[r2SCAN+SOC] NaGaSnS4 (No. 82): volume = 26.0 A^3/atom
[r2SCAN] Sc2O2Se (No. 164), under uniaxial strain of -1% in the [0001] direction: volume = 14.4 A^3/atom
[PBEsol] GaAl4Sb5 (R3m) (remark: without LO-TO splitting): highest-frequency Γ mode without LO–TO splitting = 325 cm-1
[r2SCAN-L] Cs2AuF (R-3m): effective mass of electrons = 0.47 mₑ